{"compound": "amorphous Ga-Zn oxide (Ga:Zn = 1:5)", "system": "O atom (bonded to 1 Ga and 3 Zn; 3.21 Å from the defect) at interstitial H (charge -1; as a hydroxyl; nearest metals Zn at 2.3 Å, Zn at 2.4 Å, Ga at 2.5 Å, Zn at 2.5 Å and Zn at 2.6 Å)", "method": "LAK on r²SCAN geometries", "remark": "such values missed their lab check; a learned potential made the glass; it may ionize in a larger cell; metals trap two of the electrons, and in HSE06 such forms are almost never as stable as charge +1; includes a lasting rearrangement of the glass", "¹⁷O quadrupole coupling C_Q (eQV_zz/h) [MHz]": 1.29}